Calculated properties

We ran rev-vdW-DF2//r²SCAN+rVV10 on the reaction O-H* + Ru(EtCp)(dmpd) → O-Ru(EtCp)* + Hdmpd (Ru(EtCp)(dmpd) = (2,4-dimethylpentadienyl)(ethylcyclopentadienyl)ruthenium) on amorphous SiO2 with 4.1 OH per 100 Å² of surface (1.45 nm² cell) (remark: not checked against measurements; one patch of a glass that a learned potential made; the slab has a lower form) and found that its reaction energy from the separated reactants to the adsorbed products is -0.87 eV, its reaction energy including product desorption, relative to the separated reactants is 0.98 eV, its energy of the separated products relative to the separated reactants, with surface annealing is 0.84 eV and its gaseous product desorption energy is 1.85 eV.
We ran LAK on r²SCAN geometries on an O atom (bonded to 2 In and 1 Ga; 3.09 Å from the defect) at interstitial H (charge -1; as a hydroxyl; nearest metals Ga at 2.4 Å, Zn at 2.7 Å, In at 2.7 Å, In at 2.9 Å and Ga at 2.9 Å) in reduced-density amorphous InGaZnO4 (ρ = 4.75 g cm⁻³) (remark: such values missed their lab check; a learned potential made the glass; it may ionize in a larger cell; metals trap two of the electrons, and in HSE06 such forms are almost never as stable as charge +1) and found that its ¹⁷O QCC (C_Q) is 4.55 MHz.